According to LAK on r²SCAN geometries, an H atom (neighbours Zn at 1.65 Å (which has 3 O), Zn at 1.95 Å (5 O); nearest O at 2.69 and 2.78 Å) at an O vacancy holding one H (charge 0; as H on metal; the missing O was bonded to 1 In, 1 Ga and 1 Zn; nearest metals Ga at 2.0 Å, In at 2.0 Å, Zn at 2.1 Å, Zn at 2.8 Å and Ga at 3.0 Å) in amorphous InGaZnO4 generated with a cooling rate of 3 K/ps (remark: not checked against measurements; a learned potential made the glass; it may ionize in a larger cell; this form is never the stable one in HSE06) has an isotropic hyperfine coupling a_iso(¹H) of 147 MHz, a ¹H A-tensor principal value (smallest by absolute value) of 144 MHz, a principal value of A(¹H) with the second-largest magnitude of 145 MHz and a strongest principal hyperfine coupling to the hydrogen-1 nucleus of 152 MHz.

At the HSE06 on r²SCAN geometries level, an H atom (neighbours Ga at 1.66 Å (which has 3 O), Ga at 1.78 Å (4 O); nearest O at 2.56 and 2.57 Å) at an O vacancy holding one H (charge 0; as H on metal; the missing O was bonded to 3 Ga; nearest metals Ga at 1.7 Å, Ga at 1.8 Å, Ga at 2.4 Å, Ga at 3.4 Å and Ga at 3.7 Å) in amorphous Ga-Zn oxide (Ga:Zn = 5:1) (remark: not checked against measurements; a learned potential made the glass; this form is never the stable one in HSE06) shows an isotropic hyperfine coupling a_iso(¹H) of 2.1 MHz, a ¹H A-tensor principal value (smallest by absolute value) of 1.0 MHz, a principal value of A(¹H) with the second-largest magnitude of 1.3 MHz and a strongest principal hyperfine coupling to the hydrogen-1 nucleus of 4.2 MHz.

According to r2SCAN meta-GGA, an H atom (neighbours Ga at 1.59 Å (which has 3 O), Zn at 1.72 Å (4 O); nearest O at 2.29 and 2.48 Å) at an O vacancy holding one H (charge 0; as H on metal; the missing O was bonded to 1 Ga and 3 Zn; nearest metals Zn at 1.6 Å, Zn at 1.7 Å, Zn at 1.8 Å, Zn at 3.5 Å and Zn at 3.5 Å) in amorphous In-Ga-Zn oxide (In:Ga:Zn = 1:3:6) (remark: not checked against measurements; a learned potential made the glass; this form is never the stable one in HSE06) has an isotropic hyperfine coupling a_iso(¹H) of 17.7 MHz, a ¹H A-tensor principal value (smallest by absolute value) of 16.2 MHz, a principal value of A(¹H) with the second-largest magnitude of 16.4 MHz and a strongest principal hyperfine coupling to the hydrogen-1 nucleus of 20.3 MHz.

According to LAK on r²SCAN geometries, an H that isn't a hydroxyl's at an O vacancy holding one H (charge 0; with one electron trapped on metals) in In-Ga-Zn oxide (amorphous, 1:3:2 metal atomic ratio) (remark: not checked against measurements; a learned potential made the glass; such forms are almost never the stable ones; some sites may ionize in a larger cell) has an isotropic ¹H hyperfine coupling (mean over the 6 sites where it's bonded to 1 Ga and 1 Zn) of 75 MHz.

According to HSE06 on r²SCAN geometries, an H that isn't a hydroxyl's at an O vacancy holding one H (charge 0; with one electron trapped on metals) in amorphous Ga-Zn oxide (Ga:Zn = 1:2) (remark: not checked against measurements; a learned potential made the glass; such forms are almost never the stable ones; some sites may ionize in a larger cell) has a mean ¹H A_iso over 10 sites of 17 MHz, a minimum isotropic ¹H hyperfine coupling constant over 10 sites of 0.0 MHz, an A_iso(¹H) (maximum of 10 sites) of 50 MHz, a 1σ spread in A_iso(¹H) across 10 sites of 18 MHz, an isotropic ¹H hyperfine coupling (mean over the 3 sites where it's bonded to 1 Ga and 1 Zn) of 16 MHz and an isotropic ¹H hyperfine coupling (mean over the 3 sites where it's bonded to 2 Zn) of 11 MHz.

According to r2SCAN meta-GGA, an H atom (neighbours Ga at 1.66 Å (which has 4 O), In at 2.17 Å (4 O); nearest O at 2.38 and 2.51 Å) at an O vacancy holding one H (charge 0; as H on metal; the missing O was bonded to 2 Ga and 1 Zn; nearest metals Ga at 1.9 Å, Zn at 2.5 Å, Ga at 2.7 Å, Zn at 3.1 Å and Zn at 3.2 Å) in In-Ga-Zn oxide (amorphous, 1:1:2 metal atomic ratio) (remark: not checked against measurements; a learned potential made the glass; this form is never the stable one in HSE06) has an isotropic hyperfine coupling a_iso(¹H) of 17.4 MHz, a ¹H A-tensor principal value (smallest by absolute value) of 15.6 MHz, a principal value of A(¹H) with the second-largest magnitude of 15.7 MHz and a strongest principal hyperfine coupling to the hydrogen-1 nucleus of 21.0 MHz.

At the r2SCAN meta-GGA level, an H atom (neighbours Zn at 1.64 Å (which has 3 O), Zn at 1.78 Å (4 O); nearest O at 2.73 and 2.73 Å) at an O vacancy holding one H (charge 0; as H on metal; the missing O was bonded to 1 Ga and 2 Zn; nearest metals Ga at 1.8 Å, Zn at 1.9 Å, Zn at 2.1 Å, Zn at 3.2 Å and Zn at 3.2 Å) in In-Ga-Zn oxide (amorphous, 1:1:4 metal atomic ratio) (remark: not checked against measurements; a learned potential made the glass; this form is never the stable one in HSE06) shows an isotropic hyperfine coupling a_iso(¹H) of 82.1 MHz, a ¹H A-tensor principal value (smallest by absolute value) of 78.5 MHz, a principal value of A(¹H) with the second-largest magnitude of 79.3 MHz and a strongest principal hyperfine coupling to the hydrogen-1 nucleus of 88.5 MHz.

At the r2SCAN meta-GGA level, an H atom (neighbours Ga at 1.61 Å (which has 4 O), Ga at 1.76 Å (3 O); nearest O at 2.55 and 2.56 Å) at an O vacancy holding one H (charge 0; as H on metal; the missing O was bonded to 3 Ga; nearest metals Ga at 1.7 Å, Ga at 1.8 Å, Ga at 2.1 Å, Ga at 3.4 Å and Ga at 3.4 Å) in Ga2O3 in the amorphous phase (remark: not checked against measurements; a learned potential made the glass; this form is never the stable one in HSE06) shows an isotropic hyperfine coupling a_iso(¹H) of 124 MHz, a ¹H A-tensor principal value (smallest by absolute value) of 116 MHz, a principal value of A(¹H) with the second-largest magnitude of 119 MHz and a strongest principal hyperfine coupling to the hydrogen-1 nucleus of 137 MHz.